Simulation summary

[PBE] TaIn3 (Fm-3m) (remark: doubtful: the cell and its end members may not have kept one structure): enthalpy of mixing ΔH_mix with respect to pure Im-3m tantalum and Im-3m indium = 666.4 meV/atom